Relaxed structures from a DFT study of an adatom of Nb on free-standing monolayer 2H-MoS2

They can include metastable forms and reference structures, such as a clean host or a free molecule. Learned potentials proposed many of the starting structures, and made any amorphous part.

A slab (Mo36NbS72, charge +1, net moment 6 μB), relaxed in r2SCAN+rVV10:
109
Lattice="19.0338 0 0 -9.5169 16.4837 0 0 0 19" pbc="T T F"
S 3.171 1.826 7.233
S 6.338 1.829 7.203
S 9.517 1.832 7.192
S 12.697 1.829 7.203
S 15.864 1.826 7.232
S -1.583 4.565 7.216
S 1.584 4.565 7.217
S 4.756 4.574 7.203
S 7.931 4.575 7.192
S 11.103 4.575 7.191
S 14.279 4.574 7.202
S -3.173 7.321 7.193
S 0.001 7.319 7.198
S 3.174 7.321 7.194
S 6.344 7.323 7.193
S 9.517 7.328 7.192
S 12.691 7.323 7.192
S -4.76 10.075 7.194
S -1.585 10.07 7.19
S 1.586 10.07 7.19
S 4.761 10.075 7.195
S 7.936 10.075 7.204
S 11.099 10.075 7.203
S -6.35 12.824 7.218
S -3.18 12.822 7.2
S 0.001 12.821 7.191
S 3.181 12.822 7.2
S 6.351 12.824 7.218
S 9.518 12.825 7.233
S -4.768 15.573 7.218
S -1.586 15.566 7.194
S 1.587 15.566 7.194
S 4.769 15.573 7.217
S 0.001 1.806 7.297
S -7.955 15.578 7.296
S 7.956 15.578 7.296
Mo 9.517 0.003 8.748
Mo 7.93 2.744 8.75
Mo 11.105 2.744 8.75
Mo 9.517 5.497 8.746
Mo 12.684 5.492 8.75
Mo -4.758 8.245 8.747
Mo -1.59 8.24 8.748
Mo 1.591 8.24 8.748
Mo 4.759 8.245 8.748
Mo -3.166 10.984 8.748
Mo 0.001 10.992 8.745
Mo 3.167 10.984 8.749
Mo -1.587 13.732 8.749
Mo 1.588 13.732 8.749
Mo 3.193 0.009 8.799
Mo 15.842 0.009 8.798
Mo 1.613 2.758 8.798
Mo 4.767 2.755 8.772
Mo 14.268 2.755 8.771
Mo 17.422 2.758 8.798
Mo -3.171 5.498 8.758
Mo 0.001 5.501 8.768
Mo 3.172 5.498 8.759
Mo 6.351 5.492 8.75
Mo 7.927 8.235 8.75
Mo 11.108 8.235 8.75
Mo 6.344 10.979 8.76
Mo 9.518 10.983 8.771
Mo 12.69 10.979 8.76
Mo -4.754 13.738 8.77
Mo 4.756 13.738 8.77
Mo 7.924 13.705 8.797
Mo 11.111 13.705 8.797
Mo -3.16 16.479 8.759
Mo 3.162 16.479 8.759
Mo 0.001 0.004 8.859
S 3.2 1.844 10.349
S 6.359 1.831 10.315
S 9.518 1.831 10.304
S 12.676 1.831 10.314
S 15.835 1.844 10.349
S -1.597 4.61 10.331
S 1.597 4.61 10.331
S 4.768 4.591 10.315
S 7.936 4.578 10.303
S 11.099 4.578 10.303
S 14.267 4.591 10.314
S -3.175 7.333 10.307
S 0 7.338 10.309
S 3.176 7.333 10.307
S 6.343 7.323 10.304
S 9.518 7.322 10.303
S 12.692 7.323 10.304
S -4.75 10.066 10.307
S -1.582 10.072 10.302
S 1.583 10.072 10.302
S 4.751 10.067 10.307
S 7.927 10.056 10.316
S 11.108 10.056 10.315
S -6.319 12.791 10.332
S -3.162 12.812 10.31
S 0.001 12.818 10.303
S 3.163 12.812 10.31
S 6.32 12.791 10.332
S 9.518 12.792 10.347
S -4.723 15.562 10.332
S -1.575 15.562 10.307
S 1.576 15.562 10.307
S 4.724 15.562 10.332
S 0.001 1.956 10.461
S -7.825 15.505 10.46
S 7.826 15.505 10.46
Nb 0 0.002 11.81

A slab (Mo36NbS72, charge +2, net moment 3 μB), relaxed in HSE06:
109
Lattice="18.902 0 0 -9.451 16.3696 0 0 0 19" pbc="T T F"
S 0 1.825 7.147
S 3.155 1.82 7.129
S 6.3 1.822 7.113
S 9.451 1.821 7.103
S 12.602 1.822 7.112
S 15.747 1.821 7.129
S -1.581 4.537 7.126
S 1.58 4.537 7.126
S 4.728 4.544 7.113
S 7.876 4.547 7.101
S 11.025 4.547 7.101
S 14.173 4.545 7.112
S -3.153 7.272 7.105
S -0.001 7.265 7.11
S 3.152 7.272 7.106
S 6.302 7.273 7.102
S 9.45 7.274 7.101
S 12.599 7.274 7.102
S -4.73 10.003 7.106
S -1.578 10.003 7.103
S 1.577 10.002 7.103
S 4.728 10.003 7.106
S 7.878 10.001 7.112
S 11.022 10.002 7.112
S -6.312 12.732 7.127
S -3.16 12.737 7.111
S 0 12.734 7.103
S 3.159 12.737 7.111
S 6.311 12.732 7.127
S 9.451 12.725 7.129
S -7.87 15.456 7.148
S -4.731 15.469 7.128
S -1.577 15.463 7.107
S 1.577 15.463 7.106
S 4.732 15.469 7.127
S 7.871 15.456 7.147
Mo 9.451 5.456 8.65
Mo -0.001 10.913 8.65
Mo 0 -0.001 8.664
Mo 3.162 0.019 8.693
Mo 6.307 0.004 8.665
Mo 9.451 0.003 8.654
Mo 12.595 0.004 8.664
Mo 15.74 0.02 8.692
Mo 1.599 2.729 8.691
Mo 4.735 2.733 8.673
Mo 7.88 2.732 8.655
Mo 11.022 2.732 8.654
Mo 14.166 2.734 8.673
Mo 17.303 2.729 8.691
Mo 0 5.451 8.669
Mo 3.157 5.46 8.663
Mo 6.305 5.457 8.654
Mo 12.596 5.458 8.654
Mo 15.744 5.46 8.663
Mo -1.577 8.183 8.653
Mo 1.576 8.183 8.653
Mo 4.727 8.183 8.653
Mo 7.876 8.179 8.654
Mo 11.024 8.179 8.654
Mo 14.173 8.183 8.652
Mo -3.153 10.912 8.654
Mo 3.152 10.912 8.654
Mo 6.3 10.904 8.664
Mo 9.45 10.9 8.673
Mo 12.6 10.904 8.663
Mo -4.73 13.643 8.671
Mo -1.576 13.643 8.654
Mo 1.575 13.643 8.654
Mo 4.729 13.643 8.67
Mo 7.887 13.619 8.691
Mo 11.014 13.619 8.692
S 0 1.838 10.237
S 3.18 1.836 10.238
S 6.319 1.824 10.213
S 9.451 1.821 10.203
S 12.583 1.824 10.212
S 15.721 1.837 10.237
S 7.881 4.55 10.202
S -1.589 4.569 10.219
S 1.588 4.568 10.219
S 4.739 4.56 10.212
S 11.021 4.55 10.202
S 14.162 4.561 10.212
S -3.155 7.283 10.204
S -0.001 7.281 10.205
S 3.153 7.283 10.205
S 6.302 7.274 10.203
S 9.45 7.269 10.202
S 12.599 7.274 10.202
S -4.721 9.996 10.205
S -1.575 10.004 10.2
S 1.573 10.004 10.2
S 4.72 9.996 10.205
S 7.87 9.984 10.212
S 11.03 9.984 10.212
S -6.289 12.708 10.22
S -3.145 12.729 10.206
S 0 12.73 10.2
S 3.145 12.729 10.206
S 6.288 12.709 10.22
S 9.45 12.695 10.237
S -7.859 15.449 10.239
S 7.859 15.449 10.238
S -4.7 15.461 10.221
S -1.566 15.459 10.206
S 1.567 15.459 10.205
S 4.7 15.461 10.219
Nb -0.001 0.001 11.899

A slab (Mo36NbS72, charge +1, net moment 4 μB), relaxed in HSE06:
109
Lattice="18.902 0 0 -9.451 16.3696 0 0 0 19" pbc="T T F"
S 3.151 1.822 7.197
S 6.299 1.823 7.169
S 9.451 1.822 7.157
S 12.604 1.823 7.169
S 15.752 1.822 7.196
S -1.577 4.532 7.193
S 1.578 4.532 7.194
S 4.727 4.546 7.174
S 14.176 4.546 7.174
S 7.877 4.551 7.161
S 11.026 4.551 7.161
S -3.152 7.271 7.168
S 0 7.261 7.174
S 3.152 7.271 7.168
S 6.304 7.278 7.166
S 9.451 7.281 7.166
S 12.598 7.278 7.166
S -4.73 10.004 7.168
S -1.577 9.998 7.162
S 1.577 9.998 7.162
S 4.731 10.004 7.168
S 7.882 10.011 7.182
S 11.02 10.011 7.182
S -6.314 12.737 7.195
S -3.158 12.733 7.168
S 0 12.729 7.158
S 3.158 12.733 7.168
S 6.315 12.737 7.195
S 9.451 12.739 7.215
S -4.731 15.464 7.183
S -1.576 15.46 7.159
S 1.577 15.46 7.159
S 4.732 15.464 7.183
S 0.001 1.79 7.255
S -7.889 15.468 7.252
S 7.891 15.468 7.252
Mo 6.311 0.002 8.717
Mo 9.451 0.001 8.705
Mo 12.592 0.002 8.717
Mo 4.738 2.733 8.732
Mo 7.88 2.732 8.71
Mo 11.022 2.732 8.71
Mo 14.165 2.733 8.732
Mo 0 5.451 8.736
Mo 3.157 5.461 8.726
Mo 6.306 5.46 8.715
Mo 9.451 5.459 8.711
Mo 12.597 5.46 8.715
Mo 15.746 5.461 8.726
Mo -4.727 8.184 8.715
Mo -1.576 8.182 8.715
Mo 1.576 8.182 8.715
Mo 4.727 8.184 8.715
Mo 7.877 8.184 8.72
Mo 11.025 8.184 8.72
Mo -6.297 10.907 8.729
Mo -3.149 10.91 8.713
Mo 0 10.91 8.707
Mo 3.15 10.91 8.713
Mo 6.298 10.907 8.729
Mo 9.451 10.909 8.746
Mo -4.722 13.64 8.731
Mo -1.573 13.64 8.708
Mo 1.574 13.64 8.708
Mo 4.722 13.64 8.731
Mo 3.177 0.012 8.755
Mo 15.726 0.012 8.755
Mo 1.607 2.73 8.762
Mo 17.295 2.73 8.761
Mo 7.873 13.627 8.773
Mo 11.03 13.627 8.773
Mo 9.452 16.347 8.809
S 3.188 1.831 10.301
S 6.322 1.821 10.267
S 9.451 1.819 10.256
S 12.581 1.821 10.267
S 15.715 1.831 10.301
S 0 1.857 10.313
S 7.881 4.548 10.26
S 11.021 4.548 10.26
S -1.59 4.57 10.286
S 1.591 4.57 10.286
S 4.74 4.559 10.272
S 14.162 4.559 10.272
S -3.153 7.283 10.267
S 0 7.282 10.268
S 3.154 7.283 10.267
S 6.302 7.275 10.264
S 9.451 7.271 10.265
S 12.601 7.275 10.264
S -4.716 9.996 10.267
S -1.572 10.003 10.259
S 1.573 10.003 10.259
S 4.717 9.996 10.267
S 7.869 9.99 10.279
S 11.033 9.99 10.279
S -6.273 12.706 10.29
S -3.137 12.727 10.264
S 0 12.729 10.255
S 3.138 12.727 10.264
S 6.274 12.706 10.29
S 9.451 12.71 10.314
S -4.685 15.457 10.282
S -1.563 15.458 10.258
S 1.564 15.458 10.257
S 4.686 15.457 10.282
S -7.755 15.415 10.389
S 7.756 15.415 10.389
Nb 9.452 16.335 11.843

A slab (Mo36NbS72, charge +1, net moment 2 μB), relaxed in HSE06:
109
Lattice="18.902 0 0 -9.451 16.3696 0 0 0 19" pbc="T T F"
S 6.287 1.822 7.228
S 9.44 1.822 7.201
S 12.593 1.822 7.2
S 15.742 1.823 7.214
S -1.579 4.547 7.217
S 1.583 4.531 7.24
S 4.722 4.538 7.232
S 7.867 4.548 7.209
S 11.016 4.551 7.197
S 14.168 4.55 7.201
S -3.154 7.278 7.198
S 0.003 7.266 7.21
S 3.153 7.27 7.215
S 6.299 7.274 7.215
S 9.444 7.28 7.208
S 12.593 7.281 7.2
S -4.732 10.009 7.207
S -1.577 10.004 7.2
S 1.578 10 7.204
S 4.73 10.002 7.214
S 7.88 10.009 7.229
S 11.016 10.012 7.226
S -3.164 12.739 7.217
S -0.002 12.732 7.201
S 3.159 12.732 7.209
S 6.318 12.731 7.238
S -1.586 15.461 7.208
S 1.57 15.46 7.198
S 4.724 15.462 7.216
S 0.004 1.828 7.258
S 3.15 1.801 7.274
S -6.321 12.747 7.257
S 9.465 12.739 7.272
S -7.89 15.468 7.336
S -4.751 15.468 7.259
S 7.871 15.45 7.257
Mo 9.449 0.001 8.749
Mo 11.017 2.732 8.746
Mo 12.592 5.46 8.746
Mo -1.577 8.184 8.749
Mo 14.174 8.184 8.748
Mo 0.001 10.912 8.748
Mo 1.574 13.642 8.749
Mo 6.311 0.001 8.775
Mo 12.588 0.003 8.752
Mo 15.723 0.024 8.776
Mo 18.864 0.022 8.787
Mo 1.601 2.733 8.813
Mo 4.731 2.731 8.799
Mo 7.875 2.731 8.761
Mo 14.16 2.736 8.757
Mo 17.29 2.741 8.777
Mo -0.004 5.455 8.77
Mo 3.153 5.463 8.777
Mo 6.301 5.458 8.767
Mo 9.447 5.458 8.753
Mo 15.741 5.465 8.752
Mo 1.575 8.184 8.757
Mo 4.724 8.184 8.763
Mo 7.874 8.182 8.765
Mo 11.022 8.181 8.759
Mo -3.149 10.911 8.754
Mo 3.15 10.912 8.756
Mo 6.296 10.905 8.775
Mo 9.45 10.904 8.796
Mo 12.604 10.901 8.773
Mo -4.721 13.637 8.793
Mo -1.574 13.64 8.755
Mo 4.725 13.643 8.769
Mo 7.885 13.615 8.811
Mo 3.168 0 8.857
Mo 11.033 13.623 8.855
S 6.323 1.821 10.326
S 9.453 1.819 10.299
S 12.581 1.824 10.299
S 15.712 1.839 10.321
S -0.027 1.87 10.345
S 7.881 4.549 10.308
S 11.022 4.549 10.296
S -1.6 4.573 10.312
S 1.58 4.578 10.331
S 4.735 4.565 10.329
S 14.16 4.56 10.298
S -3.156 7.282 10.298
S -0.006 7.284 10.305
S 3.148 7.287 10.315
S 6.299 7.275 10.313
S 9.451 7.268 10.307
S 12.601 7.272 10.298
S -4.714 9.989 10.306
S -1.572 10.001 10.298
S 1.571 10.005 10.301
S 4.713 9.998 10.314
S 7.865 9.985 10.326
S 11.034 9.981 10.324
S -6.263 12.68 10.349
S -3.131 12.719 10.315
S 0.003 12.729 10.298
S 3.14 12.731 10.304
S 6.276 12.711 10.329
S -1.558 15.455 10.307
S 1.566 15.459 10.298
S 4.691 15.466 10.311
S 7.82 15.456 10.345
S 3.173 1.841 10.372
S 9.443 12.697 10.369
S -4.663 15.451 10.351
S -7.606 15.3 10.626
Nb -9.364 16.322 11.803

A slab (Mo36NbS72, net moment 5 μB), relaxed in HSE06:
109
Lattice="18.902 0 0 -9.451 16.3696 0 0 0 19" pbc="T T F"
S 3.147 1.817 7.249
S 6.296 1.819 7.219
S 9.451 1.82 7.207
S 12.607 1.819 7.219
S 15.755 1.817 7.248
S -1.574 4.536 7.232
S 1.575 4.536 7.232
S 4.724 4.542 7.219
S 7.875 4.546 7.207
S 11.027 4.546 7.207
S 14.179 4.542 7.218
S -3.15 7.273 7.208
S 0 7.268 7.213
S 3.15 7.273 7.208
S 6.301 7.275 7.207
S 9.451 7.276 7.207
S 12.601 7.275 7.207
S -4.727 10.005 7.208
S -1.576 10.003 7.204
S 1.576 10.003 7.204
S 4.727 10.005 7.208
S 7.879 10.008 7.219
S 11.023 10.008 7.219
S -6.31 12.738 7.233
S -3.157 12.736 7.213
S 0 12.733 7.204
S 3.157 12.736 7.213
S 6.31 12.738 7.232
S 9.451 12.736 7.249
S -4.735 15.465 7.233
S -1.577 15.461 7.208
S 1.577 15.461 7.208
S 4.736 15.465 7.233
S 0 1.792 7.308
S -7.899 15.473 7.308
S 7.899 15.473 7.308
Mo 3.174 0.012 8.806
Mo 6.309 -0.001 8.766
Mo 9.451 -0.001 8.754
Mo 12.593 -0.001 8.766
Mo 15.728 0.012 8.805
Mo 1.598 2.743 8.806
Mo 4.733 2.733 8.779
Mo 7.879 2.729 8.757
Mo 11.024 2.729 8.757
Mo 14.169 2.733 8.779
Mo 17.305 2.743 8.805
Mo -3.154 5.464 8.766
Mo 0 5.461 8.776
Mo 3.154 5.464 8.766
Mo 6.303 5.458 8.758
Mo 9.451 5.456 8.754
Mo 12.599 5.458 8.757
Mo -4.725 8.185 8.754
Mo -1.575 8.187 8.755
Mo 1.575 8.187 8.755
Mo 4.725 8.185 8.754
Mo 7.875 8.182 8.758
Mo 11.027 8.182 8.757
Mo -6.296 10.906 8.766
Mo -3.148 10.912 8.755
Mo 0 10.913 8.751
Mo 3.148 10.912 8.755
Mo 6.296 10.906 8.766
Mo 9.451 10.904 8.779
Mo -4.722 13.639 8.776
Mo -1.573 13.64 8.755
Mo 1.573 13.64 8.755
Mo 4.722 13.639 8.776
Mo 7.874 13.615 8.806
Mo 11.028 13.614 8.806
Mo 0 0 8.865
S 3.176 1.834 10.347
S 6.317 1.82 10.314
S 9.451 1.818 10.303
S 12.586 1.82 10.314
S 15.726 1.833 10.347
S 7.879 4.549 10.303
S 11.023 4.549 10.303
S -1.588 4.581 10.33
S 1.588 4.581 10.33
S 4.735 4.56 10.314
S 14.168 4.56 10.314
S -3.152 7.286 10.306
S 0 7.288 10.308
S 3.152 7.286 10.306
S 6.3 7.276 10.303
S 9.451 7.271 10.303
S 12.602 7.276 10.303
S -4.717 9.997 10.306
S -1.572 10.005 10.301
S 1.572 10.005 10.301
S 4.717 9.997 10.306
S 7.869 9.989 10.314
S 11.033 9.989 10.314
S -6.277 12.704 10.33
S -3.139 12.725 10.308
S 0 12.729 10.301
S 3.139 12.725 10.308
S 6.277 12.704 10.33
S 9.451 12.702 10.347
S -4.689 15.454 10.33
S -1.565 15.456 10.306
S 1.565 15.456 10.306
S 4.69 15.454 10.33
S 0 1.952 10.454
S -7.761 15.394 10.454
S 7.761 15.394 10.454
Nb 0 0 11.796

A slab (Mo36NbS72, charge -1, net moment 4 μB), relaxed in r2SCAN+rVV10:
109
Lattice="19.0338 0 0 -9.5169 16.4837 0 0 0 19" pbc="T T F"
S 3.171 7.331 7.248
S -1.581 15.563 7.248
S -0.004 1.833 7.317
S 3.176 1.833 7.262
S 6.348 1.832 7.251
S 9.526 1.832 7.255
S 12.705 1.829 7.28
S 15.865 1.804 7.325
S -1.592 4.565 7.282
S 1.584 4.585 7.258
S 4.761 4.581 7.251
S 7.938 4.582 7.252
S 11.112 4.578 7.265
S 14.282 4.564 7.284
S -3.176 7.322 7.266
S -0.006 7.323 7.257
S 6.35 7.333 7.254
S 9.522 7.333 7.265
S 12.69 7.326 7.27
S -4.763 10.072 7.266
S -1.591 10.07 7.254
S 1.583 10.074 7.251
S 4.758 10.079 7.258
S 7.937 10.087 7.28
S 11.094 10.085 7.284
S -6.359 12.822 7.282
S -3.177 12.816 7.257
S 0 12.817 7.251
S 3.178 12.823 7.267
S 6.353 12.837 7.306
S 9.496 12.836 7.325
S -7.931 15.563 7.317
S -4.753 15.562 7.258
S 1.592 15.564 7.258
S 4.778 15.565 7.306
S 7.957 15.582 7.41
Mo 3.208 0.008 8.825
Mo 7.936 2.748 8.806
Mo 11.104 2.746 8.82
Mo 1.611 2.774 8.825
Mo 4.768 2.752 8.811
Mo -3.171 5.502 8.832
Mo 0.002 5.502 8.823
Mo 3.176 5.506 8.807
Mo 6.348 5.498 8.806
Mo 9.52 5.496 8.814
Mo 12.691 5.495 8.826
Mo -4.757 8.242 8.823
Mo -1.587 8.244 8.814
Mo 1.583 8.244 8.806
Mo 4.756 8.242 8.807
Mo 7.931 8.242 8.82
Mo 11.105 8.242 8.826
Mo -6.337 10.985 8.832
Mo -3.17 10.986 8.815
Mo -0.003 10.986 8.807
Mo 3.163 10.985 8.814
Mo 6.332 10.978 8.831
Mo -4.75 13.733 8.823
Mo -1.585 13.732 8.807
Mo 1.578 13.73 8.814
Mo -3.16 16.48 8.807
Mo -0.001 16.48 8.807
Mo 3.158 16.477 8.831
Mo 0.055 0.032 8.864
Mo 14.273 2.743 8.856
Mo 17.433 2.754 8.858
Mo 9.513 10.988 8.856
Mo 4.741 13.726 8.853
Mo 7.91 13.714 8.911
Mo 11.103 13.719 8.858
Mo 6.315 16.476 8.912
S 3.195 1.844 10.377
S 6.355 1.832 10.361
S 9.513 1.828 10.365
S 12.672 1.828 10.391
S 15.852 1.847 10.439
S -1.585 4.605 10.392
S 1.602 4.607 10.376
S 4.765 4.586 10.361
S 7.931 4.578 10.362
S 11.099 4.578 10.375
S 14.273 4.589 10.392
S -3.169 7.336 10.38
S 0.002 7.335 10.37
S 3.171 7.332 10.363
S 6.34 7.323 10.365
S 9.515 7.322 10.375
S 12.691 7.326 10.38
S -4.747 10.07 10.38
S -1.584 10.074 10.369
S 1.578 10.069 10.365
S 4.741 10.059 10.373
S 7.92 10.059 10.391
S 11.111 10.065 10.392
S -6.32 12.807 10.392
S -3.163 12.817 10.37
S -0.007 12.814 10.366
S 3.145 12.804 10.384
S 6.299 12.769 10.418
S 9.526 12.804 10.439
S -4.726 15.566 10.376
S -1.581 15.563 10.363
S 1.566 15.559 10.374
S 4.692 15.553 10.418
S 0.026 1.92 10.482
S -7.841 15.546 10.482
S 7.622 15.389 10.754
Nb 9.405 16.418 11.752

A slab (Mo36NbS72, charge -1, net moment 2 μB), relaxed in r2SCAN+rVV10:
109
Lattice="19.0338 0 0 -9.5169 16.4837 0 0 0 19" pbc="T T F"
S 6.33 1.826 7.319
S 9.519 1.83 7.317
S 12.7 1.832 7.349
S 1.579 4.603 7.325
S 4.747 4.568 7.319
S 7.928 4.576 7.315
S 11.105 4.577 7.327
S 14.275 4.569 7.349
S -3.177 7.327 7.328
S -0.005 7.333 7.319
S 3.173 7.341 7.309
S 6.346 7.327 7.317
S 9.517 7.327 7.327
S 12.686 7.324 7.331
S -4.76 10.068 7.328
S -1.583 10.074 7.314
S 1.593 10.083 7.313
S 4.768 10.088 7.324
S 7.937 10.082 7.35
S 11.095 10.076 7.35
S -3.169 12.812 7.319
S 0.012 12.821 7.313
S 3.197 12.834 7.341
S -4.741 15.548 7.326
S -1.572 15.56 7.309
S 1.604 15.567 7.324
S 3.146 1.816 7.355
S 15.857 1.81 7.411
S -0.034 1.892 7.377
S -1.602 4.581 7.354
S -6.35 12.805 7.355
S 9.497 12.826 7.412
S 6.374 12.851 7.393
S -7.896 15.507 7.379
S 4.801 15.576 7.393
S 8.052 15.636 7.615
Mo 4.75 2.742 8.882
Mo 7.925 2.742 8.869
Mo 11.095 2.747 8.884
Mo 1.558 2.811 8.913
Mo 14.26 2.756 8.929
Mo 17.403 2.786 8.942
Mo -3.181 5.514 8.9
Mo 0 5.521 8.891
Mo 3.175 5.519 8.87
Mo 6.338 5.491 8.869
Mo 9.512 5.491 8.876
Mo 12.683 5.496 8.89
Mo -4.758 8.241 8.884
Mo 4.757 8.248 8.87
Mo 7.927 8.233 8.884
Mo 11.102 8.234 8.89
Mo -1.586 8.252 8.876
Mo 1.586 8.254 8.868
Mo -6.331 10.97 8.9
Mo -3.163 10.983 8.876
Mo 0.005 10.991 8.868
Mo 3.172 10.99 8.88
Mo 6.337 10.98 8.905
Mo 9.518 10.97 8.93
Mo -4.735 13.722 8.892
Mo -1.575 13.729 8.868
Mo 1.588 13.734 8.88
Mo 4.756 13.734 8.934
Mo 11.114 13.676 8.944
Mo -6.304 16.427 8.914
Mo -3.15 16.472 8.871
Mo 0.005 16.478 8.87
Mo 3.162 16.481 8.904
Mo 15.822 0.021 9.007
Mo 0.267 0.155 8.951
Mo 7.93 13.689 9.008
S 3.168 1.829 10.44
S 6.344 1.826 10.425
S 9.504 1.826 10.427
S 1.603 4.643 10.449
S 4.754 4.58 10.425
S 7.921 4.573 10.424
S 11.09 4.578 10.437
S -3.17 7.347 10.444
S 3.174 7.344 10.426
S 6.334 7.317 10.427
S 9.511 7.314 10.438
S 12.689 7.325 10.443
S 0.003 7.353 10.435
S -4.738 10.063 10.444
S -1.576 10.078 10.43
S 1.584 10.076 10.429
S 4.743 10.059 10.441
S -3.147 12.809 10.435
S 0.002 12.816 10.429
S -4.694 15.549 10.45
S -1.569 15.559 10.426
S 1.567 15.561 10.441
S 12.658 1.835 10.46
S 15.827 1.867 10.521
S -1.597 4.641 10.468
S 14.261 4.602 10.461
S 7.918 10.043 10.46
S 11.117 10.047 10.462
S -6.295 12.778 10.469
S 3.152 12.808 10.453
S 6.304 12.757 10.503
S 9.531 12.771 10.522
S 4.684 15.564 10.502
S -0.008 2.023 10.598
S -7.766 15.462 10.601
S 7.596 15.374 10.873
Nb 9.437 16.436 11.691

A slab (Mo36NbS72, charge -1, net moment 6 μB), relaxed in r2SCAN+rVV10:
109
Lattice="19.0338 0 0 -9.5169 16.4837 0 0 0 19" pbc="T T F"
S 3.17 1.828 7.22
S 6.34 1.832 7.196
S 9.519 1.831 7.187
S 12.697 1.832 7.197
S 15.866 1.83 7.221
S -1.584 4.57 7.209
S 1.584 4.569 7.208
S 4.756 4.572 7.197
S 7.93 4.578 7.187
S 11.105 4.578 7.187
S 14.279 4.574 7.196
S -3.172 7.325 7.188
S 0 7.319 7.192
S 3.171 7.323 7.189
S 6.343 7.325 7.187
S 9.516 7.326 7.187
S 12.689 7.326 7.187
S -4.76 10.075 7.188
S -1.586 10.074 7.185
S 1.586 10.073 7.185
S 4.758 10.074 7.188
S 7.933 10.076 7.196
S 11.099 10.077 7.196
S -6.351 12.826 7.208
S -3.177 12.824 7.192
S 0 12.821 7.185
S 3.178 12.824 7.192
S 6.35 12.826 7.208
S 9.516 12.822 7.22
S -4.766 15.57 7.208
S -1.586 15.569 7.188
S 1.589 15.568 7.188
S 4.768 15.57 7.209
S 0 1.808 7.275
S -7.95 15.577 7.274
S 7.95 15.578 7.274
Mo 9.518 -0.001 8.741
Mo 7.934 2.747 8.743
Mo 11.102 2.748 8.743
Mo 6.346 5.495 8.743
Mo 9.517 5.494 8.739
Mo 12.688 5.496 8.743
Mo -4.758 8.243 8.741
Mo -1.585 8.244 8.742
Mo 1.585 8.244 8.742
Mo 4.757 8.241 8.741
Mo 7.929 8.238 8.743
Mo 11.103 8.239 8.743
Mo -3.17 10.989 8.742
Mo 0 10.989 8.739
Mo 3.169 10.988 8.742
Mo -1.584 13.735 8.742
Mo 1.585 13.735 8.742
Mo 0 -0.002 8.826
Mo 3.194 0.008 8.784
Mo 6.353 -0.001 8.751
Mo 12.684 -0.001 8.751
Mo 15.841 0.01 8.784
Mo 4.764 2.749 8.761
Mo 1.606 2.759 8.784
Mo 14.272 2.751 8.761
Mo 17.429 2.76 8.785
Mo -3.174 5.502 8.751
Mo 0 5.499 8.76
Mo 3.174 5.5 8.751
Mo -6.341 10.983 8.751
Mo 6.339 10.983 8.751
Mo 9.516 10.981 8.76
Mo -4.754 13.733 8.76
Mo 4.754 13.734 8.76
Mo 7.928 13.711 8.784
Mo 11.105 13.711 8.784
S 3.194 1.842 10.336
S 6.358 1.833 10.305
S 9.519 1.83 10.296
S 12.679 1.833 10.305
S 15.842 1.843 10.336
S -1.596 4.609 10.321
S 1.596 4.608 10.321
S 4.766 4.587 10.305
S 7.934 4.58 10.295
S 11.101 4.58 10.295
S 14.268 4.589 10.305
S -3.174 7.336 10.299
S 0 7.337 10.302
S 3.173 7.334 10.299
S 6.343 7.325 10.296
S 9.516 7.322 10.295
S 12.69 7.327 10.296
S -4.752 10.068 10.299
S -1.583 10.075 10.295
S 1.583 10.075 10.295
S 4.75 10.067 10.299
S 7.925 10.06 10.305
S 11.107 10.061 10.305
S -6.323 12.796 10.321
S -3.162 12.816 10.302
S 0 12.818 10.295
S 3.163 12.815 10.302
S 6.322 12.796 10.321
S 9.516 12.795 10.336
S -4.726 15.561 10.321
S -1.576 15.565 10.299
S 1.579 15.565 10.299
S 4.728 15.561 10.32
S 0.001 1.944 10.448
S -7.833 15.51 10.446
S 7.833 15.51 10.447
Nb 0 -0.001 11.815
